DFT results

PbTiN₂ (space group Ima2, #46)
functional: r²SCAN
reciprocal of the direction-averaged inverse hole effective mass: 0.639 m_e

BiSbSTe₂, sheet, two layers, turned 180°, Te over Sb
functional: HSE06@PBE
calculated E_gap: 0.85 eV

GaSe, sheet, two layers, turned 180°, Se over Se
functional: PBEsol+D3(BJ)
ionization energy: 5.54 eV

CsRbSnCl₆ (space group F4̄3m, #216), 1 + 1 superlattice
functional: GGA-PBE
E_f: -1.66 eV per atom